DFT results

At the PBEsol level, ScGaO3 in C2/m (-3% uniaxial deformation along [100], cell otherwise fixed) shows a harmonic mean of the directional hole effective masses of 1.226 m_e, a total energy per atom referenced to zero strain of 7.638 meV per atom and an applied uniaxial stress (σ > 0 for tension) of -6.501 GPa.

According to rev-vdW-DF2, Ge4SSe2Te in Pm (-2.25% uniaxial strain parallel to [010]) has a harmonic mean of the directional hole effective masses of 0.307 m_e, a total energy per atom referenced to zero strain of 2.152 meV per atom and an applied uniaxial stress (σ > 0 for tension) of -1.240 GPa.